Q: What does DFT (r2SCAN) give for CuThSb (P-6m2)?
A: The states at Fermi level with spin-orbit coupling is 0.17 per eV per atom.

Task: estimate the DFT (r2SCAN) result for Pt<sub>2</sub>PrB<sub>2</sub>C (I4/mmm).
Answer: states at Fermi level with spin-orbit coupling 0.34 per eV per atom

Q: What does DFT (r2SCAN) give for BiZrMg (P4/nmm)?
A: The states at Fermi level with spin-orbit coupling is 0.26 per eV per atom.

Q: What does DFT (r2SCAN) give for PtIr<sub>2</sub>W (Ama2)?
A: The states at Fermi level with spin-orbit coupling is 0.64 per eV per atom and the cohesive energy with spin-orbit coupling is 6.64 eV/atom.